Computed values

r2SCAN gives rhombohedral LiAsF6 (space group R-3, rhombohedral) a formation energy of -2.59 eV atom⁻¹.